First-principles data

* TiTa2Mo6 (space group P-31m): SevenNet-0 (machine-learned potential) lowest optical-branch frequency at the BZ center (negative for an imaginary mode) 63.86 1/cm
* Fe5Ga (space group P4/mmm): GGA-PBEsol D(E) averaged from about 0.2 eV below to about 0.2 eV above EF 1.164 states/eV per atom, spin polarization near EF -9.99 %, maximum atom-resolved spin moment 2.233 Bohr magnetons, magnetocrystalline anisotropy energy E_MCA (positive favors an easy axis) -0.020 meV atom⁻¹, magnetocrystalline anisotropy energy density (positive for an easy axis) -0.280 MJ/m³, local orbital moment on the most magnetic species 0.050 Bohr magnetons
* LaLuO3 (space group P3m1): vdW-DF-C09 theoretical minimum direct energy gap 4.289 eV; vs observed: LaLuO3 (perovskite, Pnma): optical gap 5.6 eV
* AlAsS2 (space group P2/c), at 3 GPa: GGA-PBEsol D(E) averaged from about 0.2 eV below to about 0.2 eV above EF 0.153 states/eV per atom